Computed values

HSE06 (partly with r2SCAN force constants) + T-matrix and Boltzmann transport run on monoclinic hafnium dioxide in P21/c, No. 14, interstitial Cu, charge +1, no free-carrier scattering, 1e20 defects/cm³, axes a < b < c (remark: the same calculation in r2SCAN missed its lab check on dopants that give free carriers; the defect's scattering is probably a little low; the host's anharmonic force constants fit less well than usual; rough, as an atom is too loosely held to be harmonic) finished: lattice thermal conductivity along the a axis at room temperature = 11.6 W/(m·K), κ_ph (∥ b, T = 300 K) = 12.2 W/(m·K), lattice thermal conductivity perpendicular to the ab plane at room temperature = 9.80 W/(m·K)
HSE06 (partly with r2SCAN force constants) + T-matrix and Boltzmann transport run on cubic boron arsenide, B-site Ti, charge -1, 2 unpaired electrons, Ti relaxed off the site, like an interstitial beside a vacancy, no free-carrier scattering (remark: the same calculation in r2SCAN missed its lab check on dopants that give free carriers; leaves out scattering by the defect's spin or reorientation; from a small supercell, whose images affect the defect strongly) finished: lattice thermal conductivity at room temperature for a defect concentration of 1 × 10¹⁷ cm⁻³ = 1530 W/(m·K), k_L (300 K, defect conc. 1e18 cm⁻³) = 1030 W/(m·K), κ_ph (T = 300 K, n_def = 1 × 10¹⁹ cm⁻³) = 316 W/(m·K), k_ph (300 K, defect conc. 1e20 cm⁻³) = 98.8 W/(m·K), κ_L at room temperature with 1 × 10²¹ defects/cm³ = 42.3 W/(m·K)
HSE06 (partly with r2SCAN force constants) + T-matrix and Boltzmann transport run on ZnTe in F-43m, Ga on Zn's site, charge +1, no free-carrier scattering, 1e20 defects/cm³ (remark: the same calculation in r2SCAN missed its lab check on dopants that give free carriers; the defect's scattering is probably a little low) finished: κ_ph at room temperature for a 20 nm phonon-boundary scattering length = 2.81 W/(m·K), κ_ph at room temperature for a 100 nm phonon-boundary scattering length = 6.01 W/(m·K), κ_ph at room temperature for a 1000 nm phonon-boundary scattering length = 11.8 W/(m·K)
PBEsol (partly with r2SCAN force constants) + T-matrix and Boltzmann transport run on 4H-silicon carbide in P63mc, No. 186, Si-site Zn, 4H polytype, hexagonal (h) Si site, charge -1, 1 unpaired electron, no free-carrier scattering, 1e20 defects/cm³, averaged over directions (remark: the same calculation in r2SCAN missed its lab check on dopants that give free carriers; the defect's scattering is probably a little low; leaves out scattering by the defect's spin or reorientation; rough, as its electronic state depends on the k-points; sensitive to a small gap between the defect's levels) finished: κ_ph at room temperature for a 20 nm phonon-boundary scattering length = 23.5 W/(m·K), κ_ph at room temperature for a 100 nm phonon-boundary scattering length = 47.2 W/(m·K), κ_ph at room temperature for a 1000 nm phonon-boundary scattering length = 80.5 W/(m·K)
PBEsol (partly with r2SCAN force constants) + T-matrix and Boltzmann transport run on boron nitride (BN) in F-43m, No. 216, interstitial Mo, neutral (remark: the same calculation in r2SCAN missed its lab check; rough, as it's largely extrapolated to long waves; from a small supercell, whose images affect the defect strongly) finished: κ_L at room temperature with 1 × 10²¹ defects/cm³ = 42.4 W/(m·K)
r2SCAN + T-matrix and Boltzmann transport run on hexagonal gallium(III) nitride, Ga-site Re, charge +2, 2 unpaired electrons, no free-carrier scattering, 1e20 defects/cm³, averaged over directions (remark: this method missed its lab check on dopants that give free carriers; leaves out scattering by the defect's spin or reorientation) finished: lattice thermal conductivity at room temperature with defect scattering from the mass difference only = 114 W/(m·K)
PBEsol (partly with r2SCAN force constants) + T-matrix and Boltzmann transport run on beta-silicon nitride, Si-site Zn, neutral, 2 unpaired electrons, 1e20 defects/cm³, averaged over directions (remark: the same calculation in r2SCAN missed its lab check; leaves out scattering by the defect's spin or reorientation; may not be converged in the phonon mesh; this method makes the pure crystal's conductivity far too high; the force constants are rough; sensitive to a small gap between the defect's levels) finished: κ_ph at room temperature for a 20 nm phonon-boundary scattering length = 14.3 W/(m·K), κ_ph at room temperature for a 100 nm phonon-boundary scattering length = 23.4 W/(m·K), κ_ph at room temperature for a 1000 nm phonon-boundary scattering length = 35.2 W/(m·K)
PBEsol (partly with r2SCAN force constants) + T-matrix and Boltzmann transport run on β-gallia in C2/m, No. 12, Ga-site K, octahedral Ga site, charge -2, no free-carrier scattering, averaged over directions (remark: the same calculation in r2SCAN missed its lab check on dopants that give free carriers; the defect's scattering is probably a little low) finished: lattice thermal conductivity at room temperature for a defect concentration of 1 × 10¹⁷ cm⁻³ = 17.0 W/(m·K), k_L (300 K, defect conc. 1e18 cm⁻³) = 16.9 W/(m·K), κ_ph (T = 300 K, n_def = 1 × 10¹⁹ cm⁻³) = 16.4 W/(m·K), k_ph (300 K, defect conc. 1e20 cm⁻³) = 13.1 W/(m·K), κ_L at room temperature with 1 × 10²¹ defects/cm³ = 6.81 W/(m·K)
r2SCAN + T-matrix and Boltzmann transport run on monoclinic zirconium oxide, interstitial Fe, charge +3, 3 unpaired electrons, no free-carrier scattering, averaged over directions (remark: this method missed its lab check on dopants that give free carriers; the defect's scattering is probably a little low; leaves out scattering by the defect's spin or reorientation; the host's anharmonic force constants fit less well than usual) finished: lattice thermal conductivity at room temperature for a defect concentration of 1 × 10¹⁷ cm⁻³ = 10.8 W/(m·K), k_L (300 K, defect conc. 1e18 cm⁻³) = 10.7 W/(m·K), κ_ph (T = 300 K, n_def = 1 × 10¹⁹ cm⁻³) = 10.5 W/(m·K), k_ph (300 K, defect conc. 1e20 cm⁻³) = 8.72 W/(m·K), κ_L at room temperature with 1 × 10²¹ defects/cm³ = 4.67 W/(m·K)
PBEsol (partly with r2SCAN force constants) + T-matrix and Boltzmann transport run on zinc-blende gallium antimonide in F-43m, No. 216, Sb-site H, neutral, H relaxed off the site, like an interstitial beside a vacancy, 1e20 defects/cm³ (remark: the same calculation in r2SCAN missed its lab check; from a small supercell, whose images affect the defect strongly; the host's gap nearly or wholly closes in this functional; rough, as an atom is too loosely held to be harmonic) finished: κ_ph at room temperature for a 20 nm phonon-boundary scattering length = 2.33 W/(m·K), κ_ph at room temperature for a 100 nm phonon-boundary scattering length = 3.37 W/(m·K), κ_ph at room temperature for a 1000 nm phonon-boundary scattering length = 4.55 W/(m·K)
PBEsol (partly with r2SCAN force constants) + T-matrix and Boltzmann transport run on wurtzite zinc(II) oxide in P63mc, No. 186, interstitial Fe, charge +3, 5 unpaired electrons, no free-carrier scattering, 1e20 defects/cm³, averaged over directions (remark: the same calculation in r2SCAN missed its lab check on dopants that give free carriers; the defect's scattering is probably a little low; leaves out scattering by the defect's spin or reorientation) finished: LTC at room temperature with the defect modelled as massless and altering only the interatomic force constants = 21.5 W/(m·K)
PBEsol (partly with r2SCAN force constants) + T-matrix and Boltzmann transport run on bixbyite indium sesquioxide, In-site Cr, C2-symmetric In site, neutral, 3 unpaired electrons, 1e20 defects/cm³ (remark: the same calculation in r2SCAN missed its lab check; leaves out scattering by the defect's spin or reorientation; sensitive to a small gap between the defect's levels) finished: κ_ph at room temperature for a 20 nm phonon-boundary scattering length = 3.46 W/(m·K), κ_ph at room temperature for a 100 nm phonon-boundary scattering length = 5.78 W/(m·K), κ_ph at room temperature for a 1000 nm phonon-boundary scattering length = 9.75 W/(m·K)
HSE06 (partly with r2SCAN force constants) + T-matrix and Boltzmann transport run on zinc-blende indium(III) arsenide, As-site Sn, charge +1, 2 unpaired electrons, no free-carrier scattering (remark: the same calculation in r2SCAN missed its lab check on dopants that give free carriers; the defect's scattering is probably a little low; leaves out scattering by the defect's spin or reorientation; rough, as its electronic state depends on the k-points) finished: lattice thermal conductivity at room temperature for a defect concentration of 1 × 10¹⁷ cm⁻³ = 27.2 W/(m·K), k_L (300 K, defect conc. 1e18 cm⁻³) = 26.4 W/(m·K), κ_ph (T = 300 K, n_def = 1 × 10¹⁹ cm⁻³) = 21.9 W/(m·K), k_ph (300 K, defect conc. 1e20 cm⁻³) = 12.7 W/(m·K), κ_L at room temperature with 1 × 10²¹ defects/cm³ = 5.44 W/(m·K)
r2SCAN + T-matrix and Boltzmann transport run on alpha-aluminium oxide, Al-site C, charge -1, no free-carrier scattering, 1e20 defects/cm³, averaged over directions (remark: this method missed its lab check on dopants that give free carriers; the defect's scattering is probably a little low) finished: lattice thermal conductivity at room temperature with defect scattering from force-constant changes only = 29.2 W/(m·K)
r2SCAN + T-matrix and Boltzmann transport run on wurtzite indium(III) nitride in P63mc, No. 186, In-site La, neutral, averaged over directions (remark: this method missed its lab check) finished: lattice thermal conductivity at room temperature for a defect concentration of 1 × 10¹⁷ cm⁻³ = 118 W/(m·K), k_L (300 K, defect conc. 1e18 cm⁻³) = 116 W/(m·K), κ_ph (T = 300 K, n_def = 1 × 10¹⁹ cm⁻³) = 105 W/(m·K), k_ph (300 K, defect conc. 1e20 cm⁻³) = 67.5 W/(m·K), κ_L at room temperature with 1 × 10²¹ defects/cm³ = 23.8 W/(m·K)
PBEsol (partly with r2SCAN force constants) + T-matrix and Boltzmann transport run on wurtzite beryllia, Be-site C, charge -2, C relaxed off the site, like an interstitial beside a vacancy, no free-carrier scattering, averaged over directions (remark: the same calculation in r2SCAN missed its lab check on dopants that give free carriers; the defect's scattering is probably a little low) finished: lattice thermal conductivity at room temperature for a defect concentration of 1 × 10¹⁷ cm⁻³ = 370 W/(m·K), k_L (300 K, defect conc. 1e18 cm⁻³) = 361 W/(m·K), κ_ph (T = 300 K, n_def = 1 × 10¹⁹ cm⁻³) = 294 W/(m·K), k_ph (300 K, defect conc. 1e20 cm⁻³) = 127 W/(m·K), κ_L at room temperature with 1 × 10²¹ defects/cm³ = 37.5 W/(m·K)
r2SCAN + T-matrix and Boltzmann transport run on AlSb in F-43m, C on Al's site, charge -1, no free-carrier scattering (remark: this method missed its lab check on dopants that give free carriers; the defect's scattering is probably a little low) finished: lattice thermal conductivity at room temperature for a defect concentration of 1 × 10¹⁷ cm⁻³ = 62.7 W/(m·K), k_L (300 K, defect conc. 1e18 cm⁻³) = 62.0 W/(m·K), κ_ph (T = 300 K, n_def = 1 × 10¹⁹ cm⁻³) = 55.9 W/(m·K), k_ph (300 K, defect conc. 1e20 cm⁻³) = 31.7 W/(m·K), κ_L at room temperature with 1 × 10²¹ defects/cm³ = 10.3 W/(m·K)
HSE06 (partly with r2SCAN force constants) + T-matrix and Boltzmann transport run on MgO in Fm-3m, interstitial Fe, charge +3, 5 unpaired electrons, no free-carrier scattering (remark: the same calculation in r2SCAN missed its lab check on dopants that give free carriers; the defect's scattering is probably a little low; leaves out scattering by the defect's spin or reorientation) finished: lattice thermal conductivity at room temperature for a defect concentration of 1 × 10¹⁷ cm⁻³ = 54.8 W/(m·K), k_L (300 K, defect conc. 1e18 cm⁻³) = 54.0 W/(m·K), κ_ph (T = 300 K, n_def = 1 × 10¹⁹ cm⁻³) = 48.4 W/(m·K), k_ph (300 K, defect conc. 1e20 cm⁻³) = 29.5 W/(m·K), κ_L at room temperature with 1 × 10²¹ defects/cm³ = 11.3 W/(m·K)
HSE06 (partly with r2SCAN force constants) + T-matrix and Boltzmann transport run on rutile GeO2 in P42/mnm, interstitial H, charge +1, no free-carrier scattering, averaged over directions (remark: the same calculation in r2SCAN missed its lab check on dopants that give free carriers; the defect's scattering is probably a little low) finished: lattice thermal conductivity at room temperature for a defect concentration of 1 × 10¹⁷ cm⁻³ = 52.5 W/(m·K), k_L (300 K, defect conc. 1e18 cm⁻³) = 52.4 W/(m·K), κ_ph (T = 300 K, n_def = 1 × 10¹⁹ cm⁻³) = 52.0 W/(m·K), k_ph (300 K, defect conc. 1e20 cm⁻³) = 48.4 W/(m·K), κ_L at room temperature with 1 × 10²¹ defects/cm³ = 33.0 W/(m·K)
r2SCAN + T-matrix and Boltzmann transport run on ZnInGaO4 in R3m, B on In's site, ordered model, neutral, B relaxed off the site, like an interstitial beside a vacancy, 1e20 defects/cm³ (remark: this method missed its lab check; the real, disordered material conducts heat much less well) finished: lattice thermal conductivity along the c axis at room temperature = 13.5 W/(m·K)
PBEsol (partly with r2SCAN force constants) + T-matrix and Boltzmann transport run on w-aluminum nitride, Al-site Ni, charge -1, 2 unpaired electrons, no free-carrier scattering, 1e20 defects/cm³, averaged over directions (remark: the same calculation in r2SCAN missed its lab check on dopants that give free carriers; leaves out scattering by the defect's spin or reorientation; from a small supercell, whose images affect the defect strongly; sensitive to a small gap between the defect's levels) finished: lattice thermal conductivity at room temperature with defect scattering from the mass difference only = 201 W/(m·K)
PBEsol (partly with r2SCAN force constants) + T-matrix and Boltzmann transport run on zinc-blende gallium(III) arsenide, Ga-site Ta, charge +2, no free-carrier scattering, 1e20 defects/cm³ (remark: the same calculation in r2SCAN missed its lab check on dopants that give free carriers; the defect's scattering is probably a little low; from a small supercell, whose images affect the defect strongly) finished: lattice thermal conductivity at room temperature with defect scattering from force-constant changes only = 20.3 W/(m·K)
PBEsol (partly with r2SCAN force constants) + T-matrix and Boltzmann transport run on c-boron phosphide, P-site H, charge +2, H relaxed off the site, no free-carrier scattering (remark: the same calculation in r2SCAN missed its lab check on dopants that give free carriers; from a small supercell, whose images affect the defect strongly) finished: lattice thermal conductivity at room temperature for a defect concentration of 1 × 10¹⁷ cm⁻³ = 492 W/(m·K), k_L (300 K, defect conc. 1e18 cm⁻³) = 462 W/(m·K), κ_ph (T = 300 K, n_def = 1 × 10¹⁹ cm⁻³) = 322 W/(m·K), k_ph (300 K, defect conc. 1e20 cm⁻³) = 128 W/(m·K)
PBEsol (partly with r2SCAN force constants) + T-matrix and Boltzmann transport run on diamond-cubic germanium in Fd-3m, No. 227, interstitial Cr, charge +1, 5 unpaired electrons, no free-carrier scattering, 1e20 defects/cm³ (remark: the same calculation in r2SCAN missed its lab check on dopants that give free carriers; leaves out scattering by the defect's spin or reorientation; the host's gap nearly or wholly closes in this functional; rough, as an atom is too loosely held to be harmonic; sensitive to a small gap between the defect's levels) finished: κ_ph at room temperature for a 20 nm phonon-boundary scattering length = 5.61 W/(m·K), κ_ph at room temperature for a 100 nm phonon-boundary scattering length = 9.93 W/(m·K), κ_ph at room temperature for a 1000 nm phonon-boundary scattering length = 15.2 W/(m·K)
HSE06 (partly with r2SCAN force constants) + T-matrix and Boltzmann transport run on zinc-blende indium(III) phosphide, interstitial C, neutral, 2 unpaired electrons (remark: the same calculation in r2SCAN missed its lab check; leaves out scattering by the defect's spin or reorientation; rough, as an atom is too loosely held to be harmonic) finished: lattice thermal conductivity at room temperature for a defect concentration of 1 × 10¹⁷ cm⁻³ = 71.0 W/(m·K), k_L (300 K, defect conc. 1e18 cm⁻³) = 66.0 W/(m·K), κ_ph (T = 300 K, n_def = 1 × 10¹⁹ cm⁻³) = 48.1 W/(m·K), k_ph (300 K, defect conc. 1e20 cm⁻³) = 25.9 W/(m·K), κ_L at room temperature with 1 × 10²¹ defects/cm³ = 11.8 W/(m·K)
HSE06 (partly with r2SCAN force constants) + T-matrix and Boltzmann transport run on silicon-I, K at a substitutional site, neutral, 1 unpaired electron, K relaxed off the site, 1e20 defects/cm³ (remark: the same calculation in r2SCAN missed its lab check; leaves out scattering by the defect's spin or reorientation; from a small supercell, whose images affect the defect strongly; rough, as an atom is too loosely held to be harmonic) finished: κ_ph at room temperature for a 20 nm phonon-boundary scattering length = 11.6 W/(m·K), κ_ph at room temperature for a 100 nm phonon-boundary scattering length = 19.2 W/(m·K), κ_ph at room temperature for a 1000 nm phonon-boundary scattering length = 26.5 W/(m·K)